Simulation summary

compound  case  functional  remark  minimum segregation energy over all sites, relative to a substitutional site in bulk Al (negative if bound) [eV]
Hg impurity at the Σ5 (210)[001] symmetric tilt grain boundary in face-centered cubic Al  areal solute density 1/0.89 nm⁻²  DFT-PBEsol  the same calculation in r2SCAN missed its lab check  -0.41